Relaxed structures from a DFT study of Nb on Hf's site next to Sn on Hf's site in HfO2 (P21/c)

They can include metastable forms, forms that only their symmetry keeps from distorting, and reference structures, such as a clean host or a free molecule. Many lattices were held, and may come from another functional. Learned potentials proposed many of the starting structures, and made any amorphous part.

A supercell with the defect (46 Hf, 1 Nb, 96 O and 1 Sn atoms, net moment 1 μB), relaxed in HSE06:
144
Lattice="-4.2489 10.3633 -5.2169 4.2489 10.3633 5.2169 11.0918 -5.1816 -5.2374" pbc="T T T"
Nb 7.755 5.432 -8.925
O 6.184 6.511 -7.962
O 6.651 3.851 -7.726
O 6.646 9.028 -7.729
O 8.462 6.048 -7.071
O 8.485 0.874 -7.045
O 3.372 6.067 -7.041
O 8.488 11.239 -7.044
Hf 5.088 4.965 -6.764
Hf 5.085 10.152 -6.756
Hf 7.304 2.377 -6.319
Hf 2.187 7.561 -6.31
Hf 7.303 7.563 -6.318
O 9.02 -1.717 -6.025
O 3.905 3.473 -6.024
O 9.015 3.468 -6.025
O -1.204 8.644 -6.02
O 9.024 8.641 -6.036
O 3.905 8.652 -6.026
O 10.889 -3.91 -5.355
O 5.739 6.443 -5.35
O 10.842 6.429 -5.356
O 10.856 11.622 -5.351
O 5.739 1.258 -5.345
O 10.849 1.253 -5.349
O 0.627 6.438 -5.337
O 0.623 11.623 -5.334
O 5.749 11.625 -5.345
O 6.216 3.926 -5.115
O 1.098 9.109 -5.107
O 6.22 9.109 -5.121
O 8.049 1.716 -4.432
O 2.936 6.895 -4.427
O 8.054 6.89 -4.445
O -2.184 12.055 -4.412
O 2.934 12.078 -4.427
O 8.066 12.088 -4.432
Hf 9.767 7.984 -4.152
Hf 9.761 -2.376 -4.15
Hf 4.648 2.807 -4.146
Hf 9.763 2.804 -4.146
Hf -0.473 7.983 -4.141
Hf 4.653 7.989 -4.149
Hf -0.439 13.173 -4.118
Hf 4.651 13.171 -4.145
Hf 9.789 13.201 -4.148
Hf 6.871 0.217 -3.703
Hf 11.991 0.218 -3.707
Hf 1.765 5.397 -3.7
Hf 6.874 5.396 -3.706
Hf 11.987 5.388 -3.706
Hf 1.759 10.575 -3.702
Hf 6.884 10.589 -3.71
Hf 11.99 10.577 -3.712
Hf 6.871 15.764 -3.699
O 8.588 -0.874 -3.421
O 3.474 4.305 -3.409
O 8.588 4.306 -3.417
O -1.694 9.448 -3.4
O 3.47 9.484 -3.418
O 8.592 9.486 -3.423
O 3.476 14.673 -3.417
O 8.577 14.667 -3.414
O 5.307 1.338 -2.731
O 10.427 1.334 -2.736
O 0.196 6.499 -2.727
O 5.309 6.516 -2.736
O 10.422 6.513 -2.738
O 0.184 11.688 -2.727
O 5.31 11.697 -2.739
O 10.429 11.702 -2.741
O 5.306 16.885 -2.73
O 5.776 -1.326 -2.501
O 0.672 3.801 -2.48
O 10.899 3.847 -2.507
O 5.787 3.85 -2.502
O 0.646 9.023 -2.502
O 5.785 9.029 -2.512
O 10.902 9.027 -2.51
O 0.673 14.203 -2.498
O 5.781 14.214 -2.501
O 2.48 0.891 -1.827
O 7.619 0.878 -1.822
O 2.501 6.051 -1.815
O 7.62 6.061 -1.824
O 12.735 6.054 -1.827
O 2.497 11.229 -1.818
O 7.622 11.241 -1.828
O 2.504 16.418 -1.82
Hf 4.199 -0.203 -1.531
Hf -0.899 4.96 -1.524
Hf 4.22 4.969 -1.534
Hf 9.332 4.966 -1.536
Hf -0.906 10.137 -1.531
Hf 4.218 10.143 -1.539
Hf 9.336 10.149 -1.542
Hf -0.891 15.33 -1.522
Hf 4.213 15.326 -1.528
Sn 1.348 2.413 -1.057
Hf 6.44 2.375 -1.094
Hf 11.57 2.381 -1.09
Hf 1.323 7.551 -1.085
Hf 6.442 7.561 -1.096
Hf 11.556 7.55 -1.099
Hf 1.325 12.729 -1.084
Hf 6.444 12.74 -1.097
Hf 1.326 17.922 -1.086
O 3.065 3.466 -0.785
O 8.153 3.467 -0.808
O 13.285 3.477 -0.81
O 3.036 8.645 -0.807
O 8.154 8.655 -0.807
O 3.037 13.821 -0.808
O 4.879 6.439 -0.124
O 9.988 6.442 -0.125
O 4.875 11.621 -0.137
O 0.247 3.93 0.115
O 5.349 3.924 0.114
O 10.466 3.928 0.103
O 0.237 9.1 0.113
O 5.346 9.108 0.099
O 10.466 9.107 0.103
O 0.24 14.286 0.115
O 5.345 14.287 0.115
O 0.283 19.471 0.11
O 2.073 6.89 0.792
O 7.185 6.906 0.79
O 12.307 6.891 0.781
O 2.059 12.075 0.793
O 7.185 12.08 0.779
O 2.081 17.238 0.785
Hf 3.786 7.988 1.077
Hf 8.896 7.999 1.078
Hf 3.781 13.152 1.078
Hf 6.015 5.404 1.519
Hf 5.996 10.589 1.509
O 2.605 4.292 1.817
O 2.605 9.478 1.813
O 7.715 9.5 1.809
O 2.622 14.667 1.811
O 4.439 6.508 2.488
O 4.407 11.663 2.451
O 4.92 9.018 2.71
Hf 3.376 10.155 3.689
